{"compound": "SnSiO4", "space_group": "Cmmm", "system": "at 5 GPa", "method": "DD-r2SCANH", "calculated band gap E_g [eV]": 5.7}